Calculated properties

compound; symmetry; theory; remark; maximum zone-center phonon frequency (no LO-TO splitting) [1/cm]
AuBa₂O₄; #139; MACE-MPA-0 (machine-learned potential); without LO-TO splitting; 474
SbAsTe₃; #62; rVV10; without LO-TO splitting; 176
Pt₇ZrSi₂; #139; DFT (PBEsol); without LO-TO splitting; 415
Ca3W2N6; I4/mmm; MACE-MPA-0 (machine-learned potential); without LO-TO splitting; 902
PdLaSi; #109; PET-OMAD-S (machine-learned potential); without LO-TO splitting; 306
CaYS2; P4/mmm; DFT (PBEsol); without LO-TO splitting; 303
AlRu₂Si; #123; DFT (PBEsol); without LO-TO splitting; 393
Nb₃ZrN₄; #187; DFT (PBEsol); without LO-TO splitting; 656
Sn₂Al₃RhLa₃; #189; DFT (PBEsol); without LO-TO splitting; 302
NbZrHf₂N₄; #187; PET-MAD-S 1.6 (machine-learned potential); without LO-TO splitting; 660
Cd2Zn2Se3Te; R3m; Stillinger-Weber (force field); without LO-TO splitting; 307
Pt2NiAg; P4/mmm; DFT (PBEsol); without LO-TO splitting; 250
Ga₄Pt₂RhBa; #166; MACE-MPA-0 (machine-learned potential); without LO-TO splitting; 174
AgPdPt₂Mg₄; #166; DFT (PBEsol); without LO-TO splitting; 298
Ag₅Au₃; #119; SevenNet-0 (machine-learned potential); without LO-TO splitting; 133
NbTa₂ZrN₄; #187; SevenNet-l3i5 (machine-learned potential); without LO-TO splitting; 705